Computed values

Compound; Symmetry; System; Functional; E_f [eV]
WMo5N6; R32; neutral Mo vacancy (site 1 of 3), 48-atom cell, from the pure elements; GGA-PBEsol; -0.8
lanthanum yttrium oxide (LaYO3); P-6m2; neutral lanthanum-site vacancy (VLa), 45-atom simulation cell, with respect to the elemental phases; PET-OMat-S (machine-learned potential); 9.5